Calculated properties

## monoclinic Cu2GeS3
HSEsol results
cell volume per atom: 17.9 Å³/atom